Simulation summary

Q: What does r2SCAN+D3(BJ) give for a sheet of SnAu2F8 (space group P-1) (1 layer)?
A: The cleavage energy is 0.3 J/m2.